compound & symmetry & method & result \\
\hline
Cs$_2$KNpO$_4$ & P2/m, monoclinic & r²SCAN & hole mass along the b-axis 4.3 m_e \\
TlCaO$_2$Cl & P2$_1$/m, monoclinic & HSE06 & calculated minimum direct band gap 3.56 eV; calculated SOC-corrected band gap 3.16 eV; calculated minimum direct band gap with spin-orbit coupling 3.57 eV \\
Mg$_3$Pd$_2$Ga$_2$ & R-3m, rhombohedral & r²SCAN & avg. Bader vol. (Mg) 6.4 Å3; avg. Bader vol. (Pd) 29.5 Å3; avg. Bader vol. (Ga) 20.5 Å3 \\
Zr6MnFe & Amm2 & r²SCAN & site-resolved magnetic moment (Mn) 3.41 μ_B; site-resolved magnetic moment (Fe) 1.77 μ_B \\